According to PBE+D3(BJ), Mo2SSe3 in P-3m1 (-1.6% (0001) biaxial strain) has a unit cell dimension a of 3.192 Å, a c-axis lattice parameter of 25.31 Å, a mass density of 6.852 g/cm^3, an average nearest-neighbor distance ⟨d_NN⟩ of 2.476 Å, a minimum first-shell distance around Mo of 2.400 Å and a largest Mo–ligand distance in the first coordination shell of 2.520 Å. At the GGA-PBE level, InGaAl2N4 in Cm shows a unit cell dimension a of 12.01 Å, a lattice constant b of 3.248 Å, a c-axis lattice parameter of 11.31 Å, a mass density of 5.022 g/cm^3, an average nearest-neighbor distance ⟨d_NN⟩ of 1.939 Å and a cell angle beta (conventional cell) of 118.0 deg. According to GGA-PBEsol, Ru4Ge3Sn in R3 (+1.6% (0001) biaxial strain) has a unit cell dimension a of 6.985 Å, a c-axis lattice parameter of 8.583 Å, a mass density of 10.18 g/cm^3, an average nearest-neighbor distance ⟨d_NN⟩ of 2.498 Å, a minimum first-shell distance around Ge of 2.480 Å and a largest Ge–ligand distance in the first coordination shell of 3.091 Å. According to GGA-PBEsol, PdNi3In2 in P-6m2 (-1% (0001) biaxial strain) has a unit cell dimension a of 4.994 Å, a c-axis lattice parameter of 4.334 Å, a mass density of 9.085 g/cm^3, an average nearest-neighbor distance ⟨d_NN⟩ of 2.518 Å, a minimum first-shell distance around In of 2.497 Å and a largest In–ligand distance in the first coordination shell of 2.883 Å. According to GGA-PBE, Co2Pt2PdNi in C2/m (+1% (001) biaxial strain) has a unit cell dimension a of 8.367 Å, a lattice constant b of 3.852 Å, a c-axis lattice parameter of 5.274 Å, a mass density of 13.78 g/cm^3, an average nearest-neighbor distance ⟨d_NN⟩ of 2.626 Å and a minimum first-shell distance around Pt of 2.621 Å. At the GGA-PBE level, Ag2TaNbO6 in R3 (-1% (0001) biaxial strain) shows a unit cell dimension a of 5.514 Å, a c-axis lattice parameter of 14.12 Å, a mass density of 7.848 g/cm^3, an average nearest-neighbor distance ⟨d_NN⟩ of 2.027 Å, a minimum first-shell distance around Nb of 1.927 Å and a largest Nb–ligand distance in the first coordination shell of 2.098 Å. According to r²SCAN, NbWMo in P3m1 has a unit cell dimension a of 4.526 Å, a c-axis lattice parameter of 2.776 Å, a mass density of 12.56 g/cm^3, an average nearest-neighbor distance ⟨d_NN⟩ of 2.764 Å, a minimum first-shell distance around Mo of 2.762 Å and a largest Mo–ligand distance in the first coordination shell of 2.776 Å. According to GGA-PBE, LaPb2TaO6 in R3 has a unit cell dimension a of 6.222 Å, a c-axis lattice parameter of 14.47 Å, a mass density of 8.527 g/cm^3 and an average nearest-neighbor distance ⟨d_NN⟩ of 2.151 Å.